With r2SCAN+rVV10, we obtain for the (101) facet of K2CsBN2 (space group I4/mmm) an E_vac − E_VBM of 1.16 eV. With learned potential, on a structure that it relaxed and DFT didn't, we obtain for the (010) surface of OsRhPt7Au (space group Pm) an E_ads(N) (MLIP relaxation and energy) of -0.28 eV, an E_ads(O) (MLIP relaxation and energy) of 0.21 eV and a ΔE_ads(N*) − ΔE_ads(O*) (MLFF energies, MLFF-optimised structures) of -0.50 eV. With r2SCAN meta-GGA, we obtain for NaReN2 (space group R3m) an energy relative to the most stable decomposition products of 10 meV/atom. Calculations on the (210) facet of SnLa3S (space group Pm-3m) with r2SCAN+rVV10 (remark: perhaps lowered by a distortion) yield a surface energy σ of 0.67 J m-2.